DFT results

| Crystal | Symmetry | Functional | Orientationally averaged coefficient of linear thermal expansion α_L at 300 K from fully quasiharmonic r²SCAN calculations [ppm/°C] | Fraction of the positive contribution to thermal expansion canceled by modes with negative Grüneisen parameters at 300 K (r2SCAN) [%] |
|---|---|---|---|---|
| BiZrCa | P4/nmm | r2SCAN+rVV10 | 11.8 | 0.00 |